r²SCAN+rVV10 predicts that the reaction AsH2C(CH3)3(g) → AsHC(CH3)3* + H* (dissociative adsorption) at the two atoms of the upper terrace's last dimer (bare Si and bare Si) on clean stepped Si(001)-2×1 with rebonded SB steps (surface cell area 4.73 nm²) (remark: a bare dimer is flat rather than buckled in some state; a structure isn't fully relaxed; the steps were kept buckled, though a level form with spins is lower in some methods) has a difference in zero-point energy between the product and the separated reactants (product minus reactants) of 0.03 eV.
r²SCAN ΔSCF on r²SCAN+rVV10 geometries predicts that a Si atom (bonded to H and 3 N) of intact adsorbed SiH(NMe2)3 on amorphous Al2O3 surface at a coverage of 7.2 OH per nm² (θ = 0.90 nm⁻²) (remark: its lab check passed, but had no case like this; one small patch, and a learned potential made the glass; the surface is metastable, as it has a lower form) has a Si 2p3/2 binding energy (referenced to the vacuum level of the adsorbate-free surface, calibrated to one measured line) of 107.05 eV.
PBEsol ΔSCF on r²SCAN+rVV10 geometries gives a surface Ru atom (bonded to 6 Al and 4 Ru, and to O of the adsorbate; 0.1 Å above the adsorbate-free surface's top heavy atom; one of 2 alike) beside reacted N2O (split into N2 (on Ru) and O (on Al and Ru)) on clean RuAl(110) slab (θ = 1.00 nm⁻²) (remark: its lab check passed, but had no case like this; other products may be lower) a Ru 3d5/2 core-level shift with respect to the substrate line of 0.37 eV.
PBEsol ΔSCF on HSE06 geometries gives an O atom (bonded to 2 Si at 1.61 to 1.62 Å with an angle of 157°; 4.7 Å into the amorphous SiO2 from the interface) in a stack of SiO2 on the (001) surface of Si0.75Ge0.25 constrained in plane to the silicon lattice (remark: atoms' shifts narrowly missed their lab check; one small model of the interface; the alloy is an ordered stand-in) an O 1s CLS vs. mean BE inside a-SiO2 of 0.13 eV, an O 1s binding-energy shift in the initial-state approximation, referenced to the mean line inside the amorphous SiO2 layer of 0.18 eV and a screening contribution to the O 1s binding energy shift relative to the average in the amorphous SiO2 interior of -0.05 eV.
r²SCAN+rVV10 predicts that one CH4 molecule in ordinary-density a-SiO2 constructed with a bond-switching algorithm (at the bottleneck of one simulation cell, within a ring of 7 Si and 7 O, centered 2.22 Å from the nearest atom of the unperturbed glass, shortest contact H···O 2.11 Å) (remark: not checked against measurements; the glass is a bond-switching model) has an energy barrier for permeation from the gas phase to the highest saddle point on the most favourable path through the glass of 1.71 eV, a migration energy Em (deepest site to the peak of the lowest-barrier path across the glass) of 2.04 eV and a ZPE-corrected minus uncorrected permeation barrier of 0.17 eV.
DFT-r2SCAN predicts that an H atom (neighbours Zn at 1.98 Å (which has 4 O); nearest O at 2.37 and 2.39 Å) with the most spin in its sphere at interstitial H (charge 0; as H on metal; nearest metals Zn at 2.0 Å, Ga at 2.3 Å, Ga at 2.5 Å, Zn at 2.6 Å and Zn at 2.7 Å) in amorphous-phase InGaZnO4 (remark: a learned potential made the glass; the structure isn't a minimum in HSE06; this form is never the stable one in HSE06) has an isotropic part of the ¹H hyperfine tensor of 1131 MHz, a weakest principal hyperfine coupling to the hydrogen-1 nucleus of 1129 MHz, a ¹H hyperfine interaction along the principal axis of second-strongest coupling of 1132 MHz and a principal hyperfine parameter Aii of ¹H (largest in magnitude) of 1133 MHz.
r²SCAN+rVV10 predicts that an epitaxial Ir film lattice-matched in plane to bare W-terminated WC(0001) (1 monolayer) has a work function Φ of 4.30 eV, a closest film–substrate contact to W, first film layer of 2.63 Å, a net atomic charge from Bader analysis, per first-layer atom of -0.54 e, a top-layer spin magnetic moment per atom (Hirshfeld, absolute value) of 0.00 μ_B and a d-band center (εd) of the topmost layer relative to EF of -2.21 eV.
optB88-vdW//rev-vdW-DF2 predicts that rhombohedral VI3 [R-3] (remark: open d shells are described poorly without a U; only collinear orders in a small cell were searched) has a total magnetization per formula unit of 2 μ_B and a largest local moment of 2.08 μ_B.
r²SCAN on r²SCAN+rVV10 geometries predicts that the reaction Si-O + HF → Si-F + H-O of one molecule with one Si-O bond in vitreous MgSiO3 (mean from a sample of 3 typical bonds) (remark: barely checked against measurements; a learned potential made the glass; probably about 0.2 eV too low, to judge by coupled cluster on molecules; the search is unsure in glasses with a metal; many such bonds gave no path; at some sites the attacked bond doesn't fully break; at some sites a higher saddle may lie on the way; at some sites it includes the molecule's move from another atom, where it may react more easily) has an activation energy relative to the molecule's lowest-energy state next to the bond of 1.41 eV.
r²SCAN+rVV10//rev-vdW-DF2 predicts that the loss of one F atom from adsorbed IrF6 to the Ir(111) surface, leaving IrF5* and F*, at a NH precoverage of 5.8 per nm² (1.03 nm² surface supercell) (remark: the same calculation in rev-vdW-DF2 missed its lab check on clean surfaces' barriers; the layer rearranges into a higher form than its reference, and a lower one may exist) has an energy barrier for the surface reaction from the adsorbed initial state of 0.52 eV, a transition-state energy referenced to the vapor-phase reactant of -3.42 eV and a change in apparent activation energy relative to the clean surface, both measured from the gas phase of -0.67 eV.
ωB97M-V//ωB97X-D3(BJ) gives the gas-phase dissociation HfMe(OMe)⁺ → HfMe + OCH3⁺ (rearranged) (remark: not checked against measurements) a 0 K dissociation energy of 6.01 eV.
ωB97M-V//ωB97X-D3(BJ) gives gaseous SnCl2(StBu) (name: (tert-butanethiolato)dichlorotin) (remark: not checked against measurements) an adiabatic electron affinity (AEA) of 3.58 eV.
PBEsol ΔSCF on HSE06 geometries gives an O atom (bonded to 2 Si at 1.58 to 1.75 Å with an angle of 155°; 2.3 Å from the defect's centre; 1.6 Å into the amorphous SiO2 from the interface at the C face (000-1) of 4H-SiC) at interstitial H (charge -1; 1.7 Å into the amorphous SiO2 from the interface at the C face (000-1) of 4H-SiC) in a stack of 4H-SiC/SiO2 heterostructure formed on the polar faces (remark: atoms' shifts narrowly missed their lab check; one small model of the interface; atoms move off their sites) an O 1s core-level shift relative to the same atom in the defect-free structure of -1.67 eV, a contribution of initial-state effects to the oxygen 1s XPS shift compared with the same atom without the defect of -1.51 eV and a final-state contribution to the O 1s core-level shift relative to the same atom without the defect of -0.16 eV.
r²SCAN-D4//ωB97X-D3(BJ) gives the gas-phase dissociative ionization e⁻ + HfEtCl2 → HfEtCl⁺ (rearranged) + Cl + 2 e⁻ (remark: not checked against measurements) a thermodynamic energy threshold E_thr at 0 K of 11.81 eV.
rev-vdW-DF2 predicts that one rhodium atom on an unsupported 1H-phase NbS2 monolayer with one sulfur vacancy on the upper side (adsorption site on approach from below) has a QTAIM charge of Rh of 0.01 e, a site-projected moment of Rh (Hirshfeld scheme) of 0.00 μ_B, a total magnetic moment of 0 μ_B, a r_min(Rh–S) of 2.19 Å and a r_min(Rh–Nb) of 2.71 Å.
B3LYP-D4/C-PCM predicts that the second intermediate in the aqueous cleavage of the Si-N bond of Si(NH2)2F-NHSiH3 (a cluster model of silicon nitride) by HCl (3 further explicit waters, etchant at 1 mol/L, its parts already together, associative path; at this point: adduct) has a Si–N_LG distance (LG: leaving group) of 1.729 Å, a new-bond length d(Si–O) of 1.707 Å and a bond angle between the newly attached and departing groups of 119 degrees.
PBEsol on rescaled r²SCAN geometries predicts that a free-standing 1.41 nm thick (10-10) film of Ru [P63/mmc] (12 atomic layers, both faces Ru-terminated and cut 0.78 Å above the next layer, 300 K, current along [1-210]) (remark: not checked against measurements; functionals differ widely on its moments) has a conductance per unit width in the ballistic limit (Fermi energy shifted by -0.2 eV) of 21.4 G₀/nm, a conductance per unit width in the ballistic limit (Fermi energy shifted by -0.1 eV) of 23.5 G₀/nm, a conductance per unit width in the ballistic limit (Fermi energy shifted by +0.1 eV) of 25.4 G₀/nm and a conductance per unit width in the ballistic limit (Fermi energy shifted by +0.2 eV) of 24.4 G₀/nm.
DFT-r2SCAN gives Co on Ti's site in rock-salt TiN [Fm-3m] (remark: not checked against measurements) a V_rel of -0.7 Å³, a site-projected magnetic moment at the solute, μ_solute of 2.0 μ_B, a defect-induced change in total magnetic moment of 2.5 μ_B, a strain derivative of the formation energy under tensile biaxial strain in the (001) plane of 20 meV/% and a strain derivative of the defect formation energy under uniaxial tension along [100] of 8 meV/%.
HSE06-D3//r²SCAN+rVV10 predicts that Al(NMe2)3 adsorbed on bare monoclinic HfO2(-111) (associative (non-dissociative) adsorption at 0.76 nm⁻²) (remark: not checked against measurements; counts from the monomer, though the vapour can be largely dimers) has an E_slab+ads − E_slab − E_ads,free of -4.42 eV.
r²SCAN on r²SCAN+rVV10 geometries gives a Cl atom (bonded to Hf, and to Rh of the surface; one of 3 alike) of intact adsorbed HfCl4 on clean Rh(111) (θ = 1.01 nm⁻²) an initial-state Bader charge of Cl (no core hole) of -0.55 e, a Bader charge on Cl in the core-hole state, including the charge of the hole of -0.02 e, an increase in the adsorbate's Bader electron population with the core hole (an overestimate of the charge transfer) of 0.59 and a peak-to-peak variation of the initial-state chlorine 2p3/2 shift among like atoms of 0.15 eV.
DFT-PBEsol gives the Ruddlesden–Popper (RP) compound Sr3Hf2O7 (cell and ions fully relaxed at 0 GPa, Cmc2₁, Ruddlesden-Popper prototype axes ordered a ≤ b) (remark: the same calculation in r2SCAN+rVV10 missed its lab check) a frequency of the a-polarised soft phonon of 123 cm^-1, a soft-mode frequency (E ∥ b) of 123 cm^-1, a soft-mode frequency (E ∥ c) of 147 cm^-1, an a-axis soft-mode contribution normalized to the a-axis ionic dielectric constant of 0.16, a relative contribution of the soft mode to the lattice dielectric constant along b of 0.16 and a proportion of the ionic dielectric response along c arising from the soft phonon of 0.17.
r²SCAN+rVV10 gives the reaction O-[C3H9Si]* + Ru(EtCp)2 → O-Ru(EtCp)* + [C3H9Si]EtCp (Ru(EtCp)2 = bis(ethylcyclopentadienyl)ruthenium) at a full inhibitor layer of (dimethylamino)trimethylsilane (bound by SiMe3(NMe2) + H* → SiC3H9* + C2H7N; 3.9 per nm²), less one molecule per cell, on a-Ta2O5 with a surface OH coverage of 4.7 per nm² (1.27 nm² surface unit cell) (remark: not checked against measurements; one patch of a glass that a learned potential made; the slab has a lower form) a reaction energy with the products still adsorbed, referenced to the separated reactants of 2.05 eV and a ΔE, separated reactants → separated products of 2.94 eV.
rev-vdW-DF2 gives the reaction NiCp(NO)* + H* → Ni(NO)* + CpH* on Si-terminated NiSi2(111) (remark: this method puts whole depositions too far uphill) a surface reaction energy ΔE, each adsorbate in its own cell of -0.34 eV.
transition-state theory on rev-vdW-DF2 on r²SCAN+rVV10 geometries predicts that one NO molecule in amorphous hydrogenated silicon nitride (SiN:H) with 20 atomic percent hydrogen (simulation cell Si44N62H26) (remark: not checked against measurements; the glass is a bond-switching model; the search can miss sites where the gas takes an electron or reacts; for the intact gas, which may also react with the glass; uncertain by an order of magnitude or more; a real film may be far more permeable; in some cells the gas is partly an ion, which semilocal DFT favours, or the gas reacts beyond the saddle, or some of the gas's spin passes to the glass) has a log10 P (P in mol m⁻¹ s⁻¹ Pa⁻¹, dilute gas, 25 °C, median of 5 cells) of -47.2, a log10 P (P in mol m⁻¹ s⁻¹ Pa⁻¹, dilute gas, 200 °C, median of 5 cells) of -35.7 and a log10 P (P in mol m⁻¹ s⁻¹ Pa⁻¹, dilute gas, 400 °C, median of 5 cells) of -29.8.